Simulation summary

We ran r²SCAN+rVV10 on initially bare tetragonal SrTiO3(001), TiO2-ended, after replacing 2.5 O per nm² by S (1.21 nm² cell) (remark: a rebuilt layer, which a real surface needn't reach; from a provisional projection) and found that its pre-modification mean ICOHP of the back bonds to O that survive, at surface Sr that becomes bonded to 1 added S is -0.57 eV and its average Sr-O back-bond ICOHP after surface modification (unbroken bonds, surface Sr with 1 added S) is -0.57 eV.